Simulation summary

Ba-doped monoclinic Hf0.75Zr0.25O2 (P21/c) with Ba on 3.12% of cation sites and charge-compensating vacancies on 1.56% of O sites (unstressed, disorder represented by a single Hf23Zr8BaO63 quasirandom cell) was studied in GGA-PBEsol (remark: not checked against measurements), where its energy referenced to the polar Pca21 structure equals -41.1 meV per formula unit. Within r²SCAN, a Ga atom (bonded to 4 O; 3.16 Å from the defect) at interstitial H (charge -1; as H on metal; nearest metals Zn at 1.7 Å, Zn at 1.8 Å, Zn at 1.9 Å, Zn at 2.4 Å and Ga at 3.1 Å) in amorphous multicomponent oxide with In, Ga and Zn cations in a mole ratio of 1:3:6 (remark: such values missed their lab check; a learned potential made the glass; usually not the lowest form at this charge; includes a lasting rearrangement of the glass) is found to have a ⁷¹Ga quadrupolar coupling constant C_Q of 8.3 MHz and a ηQ of 0.64. the aqueous equilibrium [Ga(C10H12N2O8)]⁻ + H2O ⇌ [Ga(C10H12N2O8)(OH)]²⁻ + H⁺ (ligand, in any protonation state: ethylenediaminetetraacetate) was studied in ωB97M-V/C-PCM//B3LYP-D4 with no outer waters and a literature proton hydration energy (remark: the same calculation in ωB97M-V/SMD missed its lab check), where its acid dissociation constant (pKa) at 25 °C equals 13.5. atomic O adsorbed on Al/Cu-terminated η2-CuAl(001) (axes b < c < a) was studied in optB88-vdW//rev-vdW-DF2 (remark: the same calculation in rev-vdW-DF2 missed its lab check), where its E_f (vs. H2O(g), H2(g)) equals -1.52 eV. Within B2GP-PLYP-D3(BJ)//ωB97X-D3(BJ), the gas-phase dissociative electron attachment e⁻ + YH(tBu)2 → YH(tBu) + tBu⁻ (remark: not checked against measurements) is found to have a thermochemical threshold at 0 K of 2.66 eV. A Zn atom (bonded to 2 C, and to 2 O of the surface) of intact adsorbed ZnEt2 on bare m-HfO2(001) surface (adsorbed at an areal density of 0.95/nm²) was studied in HSE06 ΔSCF on r2SCAN+rVV10 geometries (remark: not checked against measurements; the surface is metastable, as it has a lower form), where its core-level Zn 2p3/2 binding-energy shift relative to Zn bonded to 2 C in gaseous ZnEt2 equals -1.52 eV. An O atom (bonded to 3 Al at 1.77 to 1.85 Å; 2.7 Å from the defect's centre; 2.4 Å into the amorphous Al2O3 from the interface) at an O vacancy (charge -1; spin moment 1 μB; at the interface) in a stack of amorphous Al2O3 with an orthorhombic Hf0.5Zr0.5O2(100) overlayer was studied in HSE06 ΔSCF (remark: atoms' shifts narrowly missed their lab check; one small model of the interface; the alloy is an ordered stand-in; the mean of any spin-split line), where its defect-induced shift in the O 1s binding energy of the same atom equals -0.39 eV. thermal ALD of MoSi2 on Si-terminated hexagonal MoSi2(10-11) from MoH2Cp2, then SiCl4, then H2 (doses: 10 Pa for 2 s then 100 Pa for 10 s then 100 Pa for 10 s, with 5 s purges) was studied in a mean-field microkinetic model on rev-vdW-DF2 (worse than guessing on published processes) (remark: this model missed its lab check; growth from the precursor alone may be false; the model has no sink for the precursor's carbon, so any that stays limits growth; no growth of MoSi2, with solid C favoured; that may be false, as this functional puts deposition too far uphill), where its net areal density of Mo atoms added per cycle at 200 °C equals 0.00 atoms/nm², its net areal density of Si atoms added per cycle at 200 °C equals 0.00 atoms/nm², its net areal density of Mo atoms added per cycle at 300 °C equals 0.00 atoms/nm² and its net areal density of Si atoms added per cycle at 300 °C equals 0.00 atoms/nm². Within ωB97M-V/C-PCM//B3LYP-D4, H3O⁺-mediated In–P bond hydrolysis in In(OH)2(H2O)–PH2 (InP cluster model) in aqueous solution (hydrolysis reaction, 4 additional explicit waters, etchant concentration 1 mol/L) (remark: this method missed its lab check; the change with temperature is unreliable; the metal has fewer neighbors than in many solids, so may react far more easily than its film; the metal may hold too few waters; ωB97M-V's barriers on metals are below measured ones) is found to have a log10 of the pseudo-first-order Eyring rate constant per bond in s⁻¹ at 80 °C and 1 mol/L etchant of -2.0 and a log10 of the pseudo-first-order Eyring rate constant per bond in s⁻¹ at 160 °C and 1 mol/L etchant of 0.7. Within rev-vdW-DF2, HCHO* → CH2* + O* on Mo(110) already carrying 12.5 × 10¹⁴ CO/cm² (slab cell with a surface area of 1.12 nm²) (remark: not checked against measurements) is found to have a reaction energy E_rxn, non-interacting separate adsorbates of -1.30 eV. the gas-phase dissociation HfCl2(OMe)2 → HfCl(OMe)2 + Cl was studied in CCSD(T)//ωB97X-D3(BJ) (remark: not checked against measurements), where its 0 K bond dissociation energy equals 5.32 eV. the elementary step AlHI2* + * → AlI2* + H* on NiAl(100) with Al termination was studied in harmonic transition-state theory on optB88-vdW//rev-vdW-DF2 (remark: the same calculation in rev-vdW-DF2 missed its lab check on barriers; an adsorbate has partly split), where its log10 of the site-normalized backward rate constant in s⁻¹ at unit coverages, 300 °C equals 8.2. Within r2SCAN+rVV10, one Ar atom in amorphous Zr2Al2O7 (at one cell's bottleneck, in a ring of 4 Al, 1 Zr and 5 O atoms, centred 1.76 Å from the nearest atom of the undisturbed glass, closest contact Ar to O 2.34 Å, at the transition state) (remark: a learned potential made the glass; bonds of the glass change; a lower path may be missing) is found to have a largest harmonic wavenumber of the guest species with the host immobilized of 400 1/cm and a guest harm. vib. freq. (2nd highest, glass fixed) of 270 1/cm. OH⁻ attack on Si(SiH3)3–Br (molecular model of silicon after a halogen etch) in water with rupture of the Si–Br bond (direct mechanism with no adduct intermediate, 3 additional explicit waters, etchant concentration 1 mol/L) was studied in LC-ωPBE-D3(BJ)/SMD//B3LYP-D4 (remark: this method missed its lab check; rough, as its top isn't a saddle), where its maximum Gibbs energy rise from the reactants or any minimum to a later transition state at 25 °C equals 34.2 kJ/mol and its log10 of the pseudo-first-order Eyring rate constant per bond in s⁻¹ at 25 °C and 1 mol/L etchant equals 6.8. The band of the free N-H stretch of hydrogen-bonded NH2 bonded to Si (the higher in wavenumber of 2 such; one mode per cell) at the reacting site after the step N-HfCl(NH2)2* + NH3 → N-Hf(NH2)3* + HCl (earlier: HfCl4 binds at N-H and loses Cl as HCl, then NH3 replaces the grafted group's Cl with NH2, releasing HCl (twice)) on β-Si3N4(0001) with NH2 and NH coverages of 6.0 and 6.0 nm⁻² (1.5 nm² per periodic cell) was studied in rev-vdW-DF2 (remark: not checked against measurements; the product may have lower forms), where its out-of-plane IR intensity per cell equals 0.8 km/mol. Within r²SCAN, antipolar orthorhombic (Pbca) ZrO2 with N on 3.12% of the anion sites and F on 3.12% of the anion sites (supercell of Zr32O60N2F2, σij = 0 for all components) (remark: not checked against measurements) is found to have a calculated E_gap (counting any defect levels) of 3.98 eV. an isolated Si adatom on Cu(110) was studied in GGA-PBEsol (remark: the same calculation in r2SCAN+rVV10 missed its lab check on barriers), where its Ea for hopping along the fast-diffusion direction equals 0.332 eV, its activation energy for surface diffusion by hopping, second-lowest-barrier direction equals 1.640 eV and its E_exch, barrier for swapping with a top-layer atom equals 0.321 eV. the gas-phase ligand exchange Rh(EtCp)(chd) + Al(CH3)3 → Rh(CH3)(chd) + Al(EtCp)(CH3)2 (chd: 1,3-cyclohexadiene) was studied in transition-state theory with Eckart tunneling on ωB97M-V//ωB97X-D3(BJ) (remark: not checked against measurements; in ωB97M-V at 300 °C it's limited by the products' separation, so only an upper bound), where its decadic logarithm of the reaction rate constant in cm³ per molecule per second at 100 °C in the high-pressure limit equals -34.2, its decadic logarithm of the reaction rate constant in cm³ per molecule per second at 200 °C in the high-pressure limit equals -28.6, its decadic logarithm of the reaction rate constant in cm³ per molecule per second at 300 °C in the high-pressure limit equals -24.9 and its decadic logarithm of the reaction rate constant in cm³ per molecule per second at 400 °C in the high-pressure limit equals -22.3. The (Zn_{Ga} + N_{O}) complex in beta-gallium oxide (charge +2, spin 1, on the Ga site with 4 O at a mean 1.84 Å and the O site with 3 Ga at a mean 1.91 Å, about C1 symmetry) was studied in HSE (remark: such values missed their lab check; the ground state is unsure; not corrected for spin contamination), where its electron spin dipole-dipole part of the fine-structure parameter D equals 37292 MHz and its magnitude of the zero-field splitting parameter E (spin-spin contribution only) equals 222 MHz. An O atom (neighbours Zn at 1.81 Å (which has 3 O), Ga at 1.86 Å (4 O), Zn at 1.99 Å (4 O); 2.44 Å from the defect) at an O vacancy (charge +2; the missing O was bonded to 1 Ga and 3 Zn; nearest metals Ga at 2.1 Å, Zn at 2.4 Å, Zn at 2.4 Å, Zn at 2.6 Å and Zn at 3.3 Å) in amorphous Ga-Zn-O with Ga:Zn = 1:2 was studied in LAK ΔSCF on r2SCAN geometries (remark: not checked against measurements; a learned potential made the glass; includes a lasting rearrangement of the glass; without the cell's charged background, about 0.2 eV higher per unit of positive charge), where its XPS chemical shift ΔEb of the O 1s level relative to its mean in the defect-free film equals -0.41 eV. Ga on Al's site next to interstitial H in α-Al2O3 (space group R-3c) (net spin 1 μB at charge -2 and 0 μB at charge -3, in a metastable form at charge -2) was studied in r²SCAN (remark: it has rearranged away from the named sites; the pair isn't bound at some charges; such barriers missed their lab check, and real ones can be far lower), where its height of the crossing point above the initial-state minimum in the configuration coordinate diagram, electron capture at q = -2 equals 0.17 eV and its Marcus-theory energy barrier to electron capture, initial charge -2 equals 0.15 eV. One impact of a neutral 5 eV F atom on Br-passivated 2×1 Si(100) surface with each dimer atom capped by a single Br (normal incidence, impact parameter 0.93 Å to Br (2.1 Å above the top) and 0.70 Å to Si (at the top), slab at 0 K, depths below the host's highest atom, negative above it) was studied in r2SCAN molecular dynamics (remark: one trajectory, not a mean), where its projectile kinetic energy Ek at time 48.7 fs equals 3.81 eV, its projectile kinetic energy Ek at time 58.9 fs equals 3.79 eV, its projectile kinetic energy Ek at time 79.7 fs equals 3.20 eV, its projectile kinetic energy Ek at time 96.3 fs equals 1.48 eV, its projectile kinetic energy Ek at time 110.6 fs equals 2.04 eV and its projectile kinetic energy Ek at time 138.8 fs equals 1.94 eV. The point defect In_{Ge} in ordered GeSe0.75S0.25 (space group P-1) (chemically ordered alloy, 2i lattice site, coordination shell of 1 S and 2 Se with mean radius 2.53 Å) was studied in HSE (remark: a charge may not be stable; not checked against measurements), where its donor level (0/+1) above Ev equals 0.34 eV, its donor level (0/+1) below Ec equals 1.12 eV, its acceptor level (-1/0) above Ev equals 0.51 eV and its acceptor level (-1/0) below Ec equals 0.95 eV. An O atom (neighbours Ga at 1.82 Å (which has 3 O), Ga at 1.89 Å (4 O), Zn at 2.00 Å (3 O); 2.74 Å from the defect) with the most spin in its sphere at an O vacancy with one H 4.2 Å away (charge 0; as H on metal; the missing O was bonded to 2 In and 1 Ga; the metals nearest to the vacant site are Ga at 1.9 Å, Zn at 1.9 Å, Zn at 2.3 Å, In at 3.1 Å and Ga at 3.8 Å) in amorphous In-Ga-Zn oxide (In:Ga:Zn = 1:3:2) was studied in r²SCAN (remark: not checked against measurements; a learned potential made the glass; this form is never the stable one in HSE06), where its ¹⁷O isotropic hyperfine coupling constant equals -69.0 MHz, its principal value of A(¹⁷O) with the smallest magnitude equals -48.0 MHz, its principal value of A(¹⁷O) with the second-largest magnitude equals -49.0 MHz and its ¹⁷O hyperfine principal value (largest in magnitude) equals -111 MHz. Within DD-RSH-CAM, the point defect Ir_{In} in ordered In0.25Al0.75P (space group P-43m) (chemically ordered alloy) is found to have a r_min(Ir–P), charge state q = +2 of 2.27 Å, an off-center displacement of Ir (charge state +2) of 0.02 Å, a r_min(Ir–P), charge state q = +1 of 2.28 Å, an off-center displacement of Ir (charge state +1) of 0.07 Å, a r_min(Ir–P), charge state q = 0 of 2.31 Å and an off-center displacement of Ir (charge state 0) of 0.01 Å. Within harmonic transition-state theory on optB88-vdW//rev-vdW-DF2, the reaction Ni(CH2CHCH2)(Cp)* → Ni(CH2CHCH)(Cp)* + H* on Si-terminated NiSi2(111) precovered with 5.2 H per nm² (1.15 nm² cell) (remark: the same calculation in rev-vdW-DF2 missed its lab check on clean surfaces' barriers; may be too fast, as any rise to the separated fragments isn't counted) is found to have a log10 of the rate constant of the forward reaction in s⁻¹ at 200 °C of 2.2, a log10 of the rate constant of the forward reaction in s⁻¹ at 300 °C of 4.2, a log10 of the rate constant of the forward reaction in s⁻¹ at 400 °C of 5.6 and a common logarithm of the reaction probability per surface collision from the gas phase at 300 °C, layer blocking not included of -0.4. Within HSE, a Si dangling bond (backed by two Si and one O) near the interface of HfSiO4 on Si(001) (0.7 Å into the Si from interface 1, the upper (001) face of Si against HfSiO4, total charge 0, reaction: Si-H → H in one of that atom's back bonds) (remark: one path at one site in one model; the end is hardly a minimum; this method missed its lab check) is found to have an activation energy of the reverse reaction of 0.02 eV and an EFS − EIS of 2.02 eV. Within r²SCAN, an O atom (bonded to 1 In, 1 Ga and 2 Zn; 3.27 Å from the defect) at an O vacancy (charge 0; the missing O was bonded to 2 In and 1 Ga; nearest metals In at 1.4 Å, In at 2.3 Å, Ga at 2.4 Å, In at 3.1 Å and Zn at 3.2 Å) in InGaZnO4 (amorphous, quench rate = 3 K/ps) (remark: such values missed their lab check; a learned potential made the glass) is found to have a ¹⁷O quadrupolar coupling constant C_Q of 3.07 MHz and a ηQ of 0.41. An O atom (bonded to 1 In and 3 Zn; 2.90 Å from the defect) (the higher in shift of 2 such) at an O vacancy holding two H (charge +2; as one H on metal and a hydroxyl; the missing O was bonded to 1 In and 3 Zn; nearest metals Zn at 1.9 Å, Zn at 2.0 Å, In at 2.2 Å, Zn at 2.2 Å and Zn at 2.8 Å) in amorphous In-Zn-O with In:Zn = 1:2 was studied in r²SCAN (remark: not checked against measurements; a learned potential made the glass; without the cell's charged background, about 0.2 eV higher per unit of positive charge; with the core hole its sign may differ), where its initial-state ΔBE(O 1s) vs. the O mean in the defect-free film equals 0.52 eV and its initial-state ΔBE(O 1s) vs. the same atom without the defect equals -0.19 eV. Within r2SCAN + T-matrix, the point defect O_{i} in aluminum arsenide (zero net charge) (remark: not checked against measurements; rough, as an atom is too loosely held to be harmonic) is found to have a lowest resonance frequency of phonon scattering from scattering phase shifts, sharp and broad resonances alike of 0.56 THz. Within ωB97M-V//r2SCAN+rVV10, the reaction Sc(tfac)* + F* + Htfac(g) → Sc(tfac)2* + HF(g) (tfac = trifluoroacetylacetonate) at a top Sc atom (originally bonded to 5 F) on 5-fold site on the ScF3(100) surface (1.62 nm² slab cell) (remark: not checked against measurements; a state may be metastable; includes a rearrangement of the surface) is found to have a ΔE of ligand uptake of 0.39 eV. O interstitial near the amorphous HfO2/amorphous InGa3Zn2O8 interface (3.1 Å deep in the a-HfO2 layer measured from interface 1, with bonds to 1 Hf and 2 O when charged +2, and to 4 Hf when charged -2) was studied in HSE (remark: one site in one model; a metastable level; includes a wider rearrangement of the stack; the defect moves or rebonds away from this site; not converged with the cell's size; its depth differs with its charge; this method missed its lab check; includes rebonding), where its offset ΔQ of the potential energy minima in the configuration coordinate diagram, 0/-1 equals 26.8 amu^½ Å.